Calculated properties

Si: the Si(001) surface with 4 Cl and 2 Si added, structure 8227aa
functional: PBEsol
energy from the start: -0.55 eV